DFT results

Task: estimate the r²SCAN result for an O atom (bonded to 1 In, 1 Ga and 1 Zn; 2.84 Å from the defect) at an O vacancy holding two H (charge 0; as two H on metals; the missing O was bonded to 3 In; nearest metals In at 2.1 Å, In at 2.1 Å, In at 2.1 Å, Ga at 3.2 Å and Zn at 3.7 Å) in amorphous InGaZnO_x (In/Ga/Zn molar ratio 1/2/1) (remark: not checked against measurements; a learned potential made the glass; with the core hole its sign may differ).
Answer: ΔE$_B$(O 1s, initial state) with respect to the pristine-film O average -0.49 eV and initial-state O 1s core-level binding energy shift relative to the same atom in the defect-free structure -0.10 eV

Task: estimate the r²SCAN result for an O atom (bonded to 2 In and 1 Zn; 3.47 Å from the defect) at interstitial H (charge +1; as a hydroxyl; nearest metals Ga at 2.4 Å, Ga at 2.7 Å, Zn at 2.7 Å, Ga at 2.8 Å and Ga at 3.2 Å) in a-InGaZnO$_4$ (remark: not checked against measurements; a learned potential made the glass; includes a lasting rearrangement of the glass; without the cell's charged background, about 0.2 eV higher per unit of positive charge; with the core hole its sign may differ).
Answer: ΔE$_B$(O 1s, initial state) with respect to the pristine-film O average -0.54 eV and initial-state O 1s core-level binding energy shift relative to the same atom in the defect-free structure 0.12 eV

Q: What does r²SCAN give for an O atom (bonded to 3 In and 1 Zn; 3.93 Å from the defect) at an O vacancy (charge +2; the missing O was bonded to 4 In; nearest metals In at 2.2 Å, In at 2.5 Å, In at 2.6 Å, In at 2.6 Å and In at 3.7 Å) in amorphous InGaZnO_x (In/Ga/Zn molar ratio 10/1/1) (remark: not checked against measurements; a learned potential made the glass; without the cell's charged background, about 0.2 eV higher per unit of positive charge; with the core hole its sign may differ)?
A: The ΔE$_B$(O 1s, initial state) with respect to the pristine-film O average is 0.07 eV and the initial-state O 1s core-level binding energy shift relative to the same atom in the defect-free structure is 0.15 eV.

Task: estimate the r²SCAN result for an O atom (bonded to 1 In, 1 Ga and 1 Zn; 2.66 Å from the defect) at interstitial H (charge +1; as a hydroxyl; nearest metals Ga at 2.3 Å, In at 2.4 Å, Ga at 2.5 Å, Ga at 2.8 Å and In at 3.0 Å) in amorphous InGaZnO_x (In/Ga/Zn molar ratio 2/1/1) (remark: not checked against measurements; a learned potential made the glass; without the cell's charged background, about 0.2 eV higher per unit of positive charge; with the core hole its sign may differ).
Answer: ΔE$_B$(O 1s, initial state) with respect to the pristine-film O average -0.14 eV and initial-state O 1s core-level binding energy shift relative to the same atom in the defect-free structure 0.15 eV

Task: estimate the r²SCAN result for an O atom (bonded to 1 In and 3 Zn; 3.01 Å from the defect) at an O vacancy holding one H (charge -1; as H on metal; the missing O was bonded to 4 Zn; nearest metals Zn at 1.8 Å, Zn at 1.9 Å, Zn at 2.2 Å, Zn at 2.8 Å and Zn at 3.4 Å) in amorphous indium zinc oxide with an atomic In:Zn ratio of 1:5 (remark: not checked against measurements; a learned potential made the glass; it may ionize in a larger cell; metals trap two of the electrons, and in HSE06 such forms are almost never as stable as charge +1; without the cell's charged background, about 0.2 eV higher per unit of positive charge; with the core hole its sign may differ).
Answer: ΔE$_B$(O 1s, initial state) with respect to the pristine-film O average 0.27 eV and initial-state O 1s core-level binding energy shift relative to the same atom in the defect-free structure -0.04 eV

Task: estimate the r²SCAN result for an O atom (bonded to 4 In; 3.86 Å from the defect) at interstitial H (charge -1; as a hydroxyl; nearest metals In at 2.6 Å, In at 2.6 Å, In at 2.6 Å, In at 2.8 Å and In at 3.1 Å) in amorphous In-Ga oxide (In:Ga = 3:1) (remark: not checked against measurements; a learned potential made the glass; it may ionize in a larger cell; metals trap two of the electrons, and in HSE06 such forms are almost never as stable as charge +1; includes a lasting rearrangement of the glass; without the cell's charged background, about 0.2 eV higher per unit of positive charge; with the core hole its sign may differ).
Answer: ΔE$_B$(O 1s, initial state) with respect to the pristine-film O average -0.24 eV and initial-state O 1s core-level binding energy shift relative to the same atom in the defect-free structure -0.49 eV

Q: What does r²SCAN give for an O atom (bonded to 1 In and 3 Zn; to 1 In and 2 Zn without the defect; 2.73 Å from the defect) at interstitial H (charge -1; as H on metal; nearest metals In at 1.8 Å, Ga at 2.7 Å, Ga at 2.7 Å, Zn at 2.8 Å and Zn at 2.9 Å) in amorphous InGaZnO_x (In/Ga/Zn molar ratio 1/3/2) (remark: not checked against measurements; a learned potential made the glass; usually not the lowest form at this charge; without the cell's charged background, about 0.2 eV higher per unit of positive charge; with the core hole its sign may differ)?
A: The ΔE$_B$(O 1s, initial state) with respect to the pristine-film O average is -0.13 eV and the initial-state O 1s core-level binding energy shift relative to the same atom in the defect-free structure is -0.22 eV.

Task: estimate the r²SCAN result for an O atom (bonded to 1 In and 3 Zn; 3.54 Å from the defect) at interstitial H (charge -1; as a hydroxyl; nearest metals Zn at 2.4 Å, Zn at 2.6 Å, Zn at 2.6 Å, Ga at 2.7 Å and In at 2.7 Å) in amorphous InGaZnO_x (In/Ga/Zn molar ratio 1/1/4) (remark: not checked against measurements; a learned potential made the glass; the structure isn't a minimum in HSE06; it may ionize in a larger cell; metals trap two of the electrons, and in HSE06 such forms are almost never as stable as charge +1; without the cell's charged background, about 0.2 eV higher per unit of positive charge; with the core hole its sign may differ).
Answer: ΔE$_B$(O 1s, initial state) with respect to the pristine-film O average -0.51 eV and initial-state O 1s core-level binding energy shift relative to the same atom in the defect-free structure -0.56 eV